First-principles data

| Formula | Space group | System | Functional | Remark | Result |
|---|---|---|---|---|---|
| model 2 of the SiO₂/Si(001) interface | - | Si atom (bonded to 3 O at 1.61 to 1.65 Å and 1 Si at 2.56 Å; 1.3 Å from the defect's centre; 1.5 Å into the amorphous SiO2 from the interface) at an O vacancy (charge 0; 0.2 Å into the amorphous SiO2 from the interface) in a stack | HSE06 | one small model of the interface | q_Si (IAO, ground state) 1.48 e |
| monoclinic HfO2 | P21/c | Cr on Hf's site, net spin 2 μB at charge 0 and 3 μB at charge -1 | HSE06 | the host also self-traps holes; such energies were too low in their lab check | vertical emission energy for radiative hole capture at charge state -1 0.45 eV; vertical photoionisation energy for hole release from charge state 0 2.75 eV |
| SiH₄ on Si-terminated C54 TiSi₂(111) with preadsorbed N(CH₃)₂ (3.7 nm⁻²) | - | cell cross-section 1.36 nm^2 | rev-vdW-DF2 | a rough estimate, and no saddle | penetration energy of the molecule through the preadsorbed layer vs. gas phase 0.16 eV |
| reaction Si(NCO)(g) + e⁻ → Si⁺(g) + NCO⁻(g) + e⁻ | - | - | B2GP-PLYP-D3(BJ)//ωB97X-D3(BJ) | not checked against measurements | reaction threshold energy from thermochemistry at 0 K 9.16 eV |
| alpha-quartz silica | P3₂21, No. 154 | hafnium on the silicon site paired with fluorine at an interstitial site, in the q = -1 charge state | r2SCAN | such values missed their lab check | oxygen 1s initial-state core-level shift (CLS) in binding energy with respect to the pristine crystal, for the one atom with the lower value among 2 inequivalent types 2.1 Å from the center of the defect -2.04 eV; initial-state O 1s core-level binding energy shift relative to the pristine crystal for an atom 2.1 Å from the defect center (higher value of 2 inequivalent site types at that distance) -1.94 eV; initial-state O 1s BE shift vs. pristine bulk (one atom, 2.4 Å from defect center) -1.39 eV; initial-state Si 2p BE shift vs. pristine bulk (one atom, 2.8 Å from defect center) -1.20 eV; oxygen 1s initial-state core-level shift (CLS) in binding energy with respect to the pristine crystal, for the one atom with the lower value among 2 inequivalent types 3.0 Å from the center of the defect -1.96 eV; initial-state O 1s core-level binding energy shift relative to the pristine crystal for an atom 3.0 Å from the defect center (higher value of 2 inequivalent site types at that distance) -1.01 eV |
| the reaction O2* → 2 O* on Ru(0001) precovered with 1.3 (Cp) per nm² | - | 1.59 nm² cell | harmonic transition-state theory on rev-vdW-DF2 | this method missed its lab check on clean surfaces' barriers; an adsorbed state may be short-lived; it may split as it lands | log10(k_f/s⁻¹) at 200 °C 13.0; log10(k_f/s⁻¹) at 300 °C 13.1; log10(k_f/s⁻¹) at 400 °C 13.1 |
| polar ZrO₂ (Pca2_1, No. 29) with 12.5% La occupancy of the cation positions, the dopants grouped on adjoining sites and 3.12% of the O positions left empty to compensate | - | fully relaxed (zero stress), Zr₂₈La₄O₆₂ supercell, single ferroelectric domain, Voigt axes 1 ∥ long lattice vector and 3 ∥ P counted from fluorite | r2SCAN+rVV10 | not checked against measurements; the polar phase is strongly distorted | C11 286 GPa; C22 359 GPa; C33 362 GPa; C23 139 GPa; C13 96 GPa; C12 131 GPa |
| amorphous In-Zn-O with In:Zn = 1:3 | - | Zn atom (bonded to 5 O at 1.98 to 2.40 Å), quenched sample no. 2, free of defects | HSE06 on r2SCAN geometries | such values missed their lab check; a learned potential made the glass | ⁶⁷Zn NMR quadrupolar coupling parameter C_Q 19.3 MHz |
| Mg at the Σ5 (210)[001] symmetric tilt grain boundary in bcc Mo | - | substituting for Mo, 1.13 solute atoms per nm² | r2SCAN | - | minimum Mg–Mo separation 2.87 angstrom; Mg solute Bader net charge 1.57 e; Δδ_n (normal expansion, relative to clean GB) 0.02 angstrom |
| polar Pca2₁ Hf₀.₅Zr₀.₅O₂ containing Eu on 18.8% of cation sites together with compensating O-site vacancies on 4.69% of O sites | - | fully relaxed, one Hf₁₃Zr₁₃Eu₆O₆₁ special quasirandom structure (SQS), single-domain, x_1 along the long axis and x_3 along P, with P referenced to fluorite | r2SCAN+rVV10 | not checked against measurements; the polar phase is strongly distorted; a more distorted form of the stress-free polar phase is lower | 33 component of the piezoelectric stress tensor e -0.52 C/m2; 31 component of the piezoelectric stress tensor e 0.61 C/m2; 32 component of the piezoelectric stress tensor e -0.41 C/m2; 15 component of the piezoelectric stress tensor e 0.11 C/m2; 24 component of the piezoelectric stress tensor e 0.64 C/m2 |
| amorphous In-Zn-O with In:Zn = 1:1 | - | H atom (of a hydroxyl; nearest O at 0.971 and 2.27 Å; its O has In at 2.24 Å (which has 5 O), In at 2.31 Å (5 O), In at 2.52 Å (6 O)) at interstitial H (charge -1; as a hydroxyl; nearest metals In at 2.7 Å, In at 2.7 Å, In at 2.9 Å, In at 3.1 Å and Zn at 3.1 Å) | LAK on r2SCAN geometries | such values missed their lab check, which had only other elements; a learned potential made the glass; it may ionize in a larger cell; metals trap two of the electrons, and in HSE06 such forms are almost never as stable as charge +1; includes a lasting rearrangement of the glass | ²H C_Q 0.288 MHz; asymmetry η_Q of the quadrupole coupling tensor 0.04 |
| h-boron nitride | - | rhodium on the boron site, μ_i = μ_i(pure element) for every species | HSE06 | a hybrid suits this metal reservoir poorly; not checked against measurements | formation energy (E_F = E_g/2) 7.28 eV; preferred defect charge q with the electron chemical potential at mid-gap 0.00 e; charge-state +1 formation energy (E_F at the VB maximum) 6.02 eV; charge-state 0 formation energy (E_F at the VB maximum) 7.28 eV; charge-state -1 formation energy (E_F at the VB maximum) 11.03 eV; charge-state -2 formation energy (E_F at the VB maximum) 15.77 eV |